r²SCAN shifted to the HSE06 gap gives rhombohedral FrReF6 (R-3m, No. 166) a long-wavelength index of refraction of 1.55, an electronic dielectric constant of 2.40, a refractive index n (λ = 589 nm) of 1.46, a long-wavelength Δn of 0.023, a birefringence at a wavelength of 589 nm of 0.159 and a photon energy at which the direct absorption coefficient reaches 1 μm⁻¹ of 1.99 eV.
r²SCAN+rVV10 shifted to the HSE06 gap predicts that monoclinic Cs2Y2PuS6 (C2/m, No. 12) has a long-wavelength index of refraction of 2.13, an electronic dielectric constant of 4.52, a refractive index n (λ = 589 nm) of 2.25, a long-wavelength Δn of 0.169, a birefringence at a wavelength of 589 nm of 0.253 and a photon energy at which the direct absorption coefficient reaches 1 μm⁻¹ of 2.30 eV.
r²SCAN shifted to the HSE06 gap gives LuMoO4Cl (P-1) a long-wavelength index of refraction of 1.98, an electronic dielectric constant of 3.94, a refractive index n (λ = 589 nm) of 2.03, a long-wavelength Δn of 0.083, a birefringence at a wavelength of 589 nm of 0.091 and an Abbe's number of 28.
r²SCAN shifted to the HSE06 gap gives monoclinic LiBH3 (C2/m, No. 12) a long-wavelength index of refraction of 1.75, an electronic dielectric constant of 3.08, a refractive index n (λ = 589 nm) of 1.78, a long-wavelength Δn of 0.043, a birefringence at a wavelength of 589 nm of 0.048 and an Abbe's number of 41.
r²SCAN shifted to the HSE06 gap predicts that monoclinic BaAgMgF7 (P2_1/c, No. 14) has a long-wavelength index of refraction of 1.71, an electronic dielectric constant of 2.94, a refractive index n (λ = 589 nm) of 1.79, a long-wavelength Δn of 0.043, a birefringence at a wavelength of 589 nm of 0.065 and an Abbe's number of 9.5.
r²SCAN+U+rVV10 shifted to the HSE06 gap predicts that orthorhombic MnSbO4 (Cmmm, No. 65) has a long-wavelength index of refraction of 2.05, an electronic dielectric constant of 4.19, a refractive index n (λ = 589 nm) of 2.10, a long-wavelength Δn of 0.260, a birefringence at a wavelength of 589 nm of 0.277 and an Abbe's number of 23.
r²SCAN+rVV10 shifted to the HSE06 gap predicts that BSF (P21/m) has a long-wavelength index of refraction of 1.90, an electronic dielectric constant of 3.61, a refractive index n (λ = 589 nm) of 1.94, a long-wavelength Δn of 0.276, a birefringence at a wavelength of 589 nm of 0.309 and an Abbe's number of 34.
r²SCAN+U shifted to the HSE06 gap predicts that monoclinic Sr3CrTi2O9 (C2/m, No. 12) has a long-wavelength index of refraction of 2.26, an electronic dielectric constant of 5.10, a refractive index n (λ = 589 nm) of 2.38, a long-wavelength Δn of 0.113, a birefringence at a wavelength of 589 nm of 0.195 and a photon energy at which the direct absorption coefficient reaches 1 μm⁻¹ of 2.58 eV.